Calculated properties

formula; space group; case; functional; remark; result
HfSi2Ta; R-3m; +2% axial strain in the [11-20] direction; LAK; -; V/N 18.4 Å^3/atom
Mn5NiO8; R-3m; -; GGA-PBEsol; "not the ground state; doubtful: the cells may be in different spin or electronic states, so their differences needn't come from the stated change"; "electronic DOS in a window of about ±0.4 eV centered on the Fermi energy 0.471 states/eV per atom; spin polarization around the Fermi energy -65.03 %; largest atomic spin magnetic moment 4.271 μ_B"
Al2O6SrZr; P4/mmm; at 9 GPa; GGA-PBEsol; -; V/N 9.6 Å^3/atom
Ge2Si2Ti3V; Pmmm; at 4 GPa; PET-OMAD-S (machine-learned potential); -; V/N 14.1 Å^3/atom